Calculated properties

formula & symmetry & method & remark & enthalpy of formation [eV per atom] \\
\hline
NbTi₂CrN₄ & No. 119 & RPA@PBEsol & doubtful: it includes the strain energy of another functional's geometry & -1.24 \\